With r2SCAN meta-GGA, we obtain for Sr3Rh3As2 [Pnma, #62] a mean Bader charge (Sr) of 1.31 e, a mean Bader charge (Rh) of -0.90 e and a mean Bader charge (As) of -0.62 e.